C on O's site next to Ti on Zr's site in monoclinic ZrO2 (P21/c) (charge +1, spin 1/2, on the O site with 3 Zr at a mean 2.09 Å, about C1 symmetry, nucleus: Zr with 6 O at 2.04 to 2.28 Å and 1 C at 2.69 Å, 2.69 Å from the atom with the most spin) was studied in DD-PBE0 on HSE06 geometries (remark: hardly checked against measurements for such a metal; this charge is never the stable one; the isotropic part is numerically unsure by about 3 MHz; the isotropic part lacks core polarization), where its isotropic hyperfine parameter a for zirconium-91 equals -7.22 MHz.